Simulation summary

crystal	space group	case	method	remark	result
single Fe adatom on bare rutile TiO2(110)	-	before reaction with the surface	r²SCAN+rVV10	this method missed its lab check; depends on the slab's thickness	energy required to remove the adatom from the surface to vacuum as a free atom 2.83 eV
GaN	-	Li_Ga-Fe_Ga pair, ground-state configuration in each charge state	r²SCAN	its two charges lie on unlike sites or axes; not checked against measurements	E(−/2−) - E_VBM 1.20 eV; d(ET − EV)/dp, -1/-2 level 9 meV/GPa; pressure coefficient of the (-1/-2) transition level relative to the conduction band, as depth below the CBM 26 meV/GPa
HfO2	Pca21	F on O's site next to N on O's site, charge -1, spin 1/2, on the O site with 3 Hf at a mean 2.10 Å and the O site with 4 Hf at a mean 2.18 Å, about C1 symmetry, nucleus: Hf with 7 O at 2.06 to 2.25 Å, 3.15 Å from the atom with the most spin	r²SCAN on HSE06 geometries	this charge is never the stable one; the electron may be partly the host's own	site spin magnetisation (Voronoi-cell integration) 0.223 electrons
vapor-phase ligand metathesis of AlH2Cl with SiH4 giving AlH3 and SiH3Cl	-	-	CCSD(T)//ωB97X-D3(BJ)	not checked against measurements	enthalpy of reaction at 298 K 79.0 kJ mol⁻¹
O vacancy near the interface of a-Al2O3 on In2O3(001) in the bixbyite (Ia-3) structure	-	distance to interface 2 = 1.1 Å, in a-Al2O3, nearest neighbors 3 × Al, 1 × In	HSE	one site in one model; shallow levels aren't counted; a nearby site is lower; a lower state of another sort isn't counted; a lower structure may be missing	stable net charge for EF anywhere between Ev and Ec of bixbyite In2O3 2 e
gaseous Ir(CNMe)	-	name: (methyl isocyanide)iridium	G0W0@ωB97X-D3(BJ)//ωB97X-D3(BJ)	not checked against measurements	negative of the energy of occupied level 7 relative to vacuum, counted from the highest, degenerate levels grouped 15.2 eV; negative of the energy of occupied level 8 relative to vacuum, counted from the highest, degenerate levels grouped 16.2 eV; negative of the energy of occupied level 9 relative to vacuum, counted from the highest, degenerate levels grouped 18.4 eV; negative of the energy of occupied level 10 relative to vacuum, counted from the highest, degenerate levels grouped 24.7 eV; negative of the energy of occupied level 11 relative to vacuum, counted from the highest, degenerate levels grouped 29.4 eV
ordered Hf0.5Zr0.5O2	#7	Sc_Hf-Ga_Hf pair, polar orthorhombic phase, Hf and Zr in alternate (001) planes, charge -1, spin 1/2, about C1 symmetry, nucleus: Hf with 7 O at 2.03 to 2.31 Å, 4.7 Å from the atom with the most spin	HSE	this charge is never the stable one	site spin magnetisation (Voronoi-cell integration) 0.001 electrons
polar orthorhombic (Pca21) HfO2 with Ca on 3.12% of the cation sites and W on 3.12% of the cation sites	-	stress-free, one quasi-random Hf30CaWO64 cell	r²SCAN+rVV10	-	average Z*_Born(Ca) 2.58 e; average Z*_Born(Hf) 5.22 e; average Z*_Born(W) 6.67 e; average Z*_Born(O) -2.59 e